Computed values

| Formula | Symmetry | Method | Unit-cell edge length a [angstrom] | Volumetric mass density [g/cm³] | Mean nearest-neighbour distance [angstrom] | Minimum distance between any two atoms [angstrom] |
|---|---|---|---|---|---|---|
| PtSbAs | P2₁3 | r2SCAN meta-GGA | 6.261 | 10.60 | 2.573 | 2.555 |